DFT results

At the r2SCAN+SOC level, Zr2FeGe2 (P4/mbm) shows an iron orbital moment m_orb for S ∥ a of 0.075 Bohr magnetons.
At the r2SCAN level, CeYCu2O2S2 (P4mm) shows a calculated Eg^dir of 0.27 eV.
At the r2SCAN level, Ti2Pd2Pt (Cmcm) shows a main component Vzz of the EFG tensor at Pt of -8.63 ×10²¹ V/m² and an asymmetry parameter of the electric field gradient at Pt of 0.84.
According to r2SCAN, BaSrAuGe2Si (Fmmm) has a main component Vzz of the EFG tensor at Au of 36.1 ×10²¹ V/m², an asymmetry parameter of the electric field gradient at Au of 0.22, an absolute value of eQV_zz/h at the gold nucleus of 478 MHz and a highest nuclear quadrupole resonance frequency of gold of 241 MHz.
According to HSE06, a substitutional aluminum atom next to a substitutional boron atom in diamond cubic silicon (Fd-3m) has a complex binding energy for Fermi level in the middle of the gap (energy cost of separating the pair) of -0.27 eV and a complex binding energy for Fermi level at the conduction band minimum (energy cost of separating the pair) of -0.27 eV.
According to r2SCAN+rVV10, RbTlHg2Se4 (I222) has a main component Vzz of the EFG tensor at Hg of -63.4 ×10²¹ V/m², an asymmetry parameter of the electric field gradient at Hg of 0.08, an absolute value of eQV_zz/h at the mercury nucleus of 593 MHz and a highest nuclear quadrupole resonance frequency of mercury of 297 MHz.
According to r2SCAN with HSE06 band edges, the boron self-interstitial in CuBS2 (I-42d) (remark: further charges may be stable) has a ZPL energy for hole capture by the -1 charge state of 1.48 eV, a relaxation energy E_rel (hole capture, initial charge -1) of 0.10 eV, a luminescence peak if a centre of charge -1 captures a hole radiatively of 1.38 eV and an emission FWHM at 300 K for hole capture in charge state -1 of 0.17 eV.
At the r2SCAN+SOC level, FeCoPt2 (P4/mmm) shows a magnetocrystalline anisotropy energy per unit volume of 10.7 MJ/m³, a magnetocrystalline energy of 1.8 meV per magnetic atom, an anisotropy field Ba of 21 T, a magnetic hardness parameter κ of 2.86 and an upper bound on (BH)_max of 326 kJ/m³.
At the r2SCAN with HSE06 band edges level, a cadmium antisite on the magnesium site in MgCd3O4 (P-43m) (growth conditions most conducive to defect formation) shows a formation energy for EF in the middle of the band gap of -0.08 eV.
At the r2SCAN level, La3Au2In4 (C2/m) shows a main component Vzz of the EFG tensor at Au of 37.7 ×10²¹ V/m², an asymmetry parameter of the electric field gradient at Au of 0.17, an absolute value of eQV_zz/h at the gold nucleus of 499 MHz and a highest nuclear quadrupole resonance frequency of gold of 251 MHz.
At the r2SCAN with HSE06 band edges level, niobium replacing tungsten in Zn2WO4 (C2/c) (growth conditions most conducive to defect formation) shows an E_form at the VBM (q = 0) of 0.87 eV and an E_form at the VBM (q = -1) of 0.89 eV.
At the r2SCAN+U shifted to the HSE06 gap level, ErVO3 (Pnma) (remark: 4f levels left out) shows a calculated excess of the optical onset over the energy gap of 0.03 eV and an ideal solar cell efficiency for a 0.5 μm thick absorber with direct absorption only of 12.6 %.
At the r2SCAN with HSE06 band edges level, the hydrogen self-interstitial in collinsite (Ca2Mg(PO4)2·2H2O) (growth conditions most conducive to defect formation) shows an E_form at the VBM (q = -1) of 6.91 eV.
At the r2SCAN+rVV10 shifted to the HSE06 gap level, Rb3Pa2UAs6 (C2/m) shows a direct absorption edge (α = 10 μm⁻¹) of 1.96 eV.
According to r2SCAN+rVV10, gold-197 Mössbauer spectra of CuAuGa2Te4 (I-4) has a quadrupole splitting (QS) at the Au site of 0.08 mm/s, a main component Vzz of the EFG tensor at Au of 0.78 ×10²¹ V/m² and an asymmetry parameter of the electric field gradient at Au of 0.00.
At the r2SCAN level, Sr2LaIrO6 (R-3) shows a main component Vzz of the EFG tensor at Ir of -28.1 ×10²¹ V/m², an asymmetry parameter of the electric field gradient at Ir of 0.00, an absolute value of eQV_zz/h at the iridium nucleus of 554 MHz and a highest nuclear quadrupole resonance frequency of iridium of 277 MHz.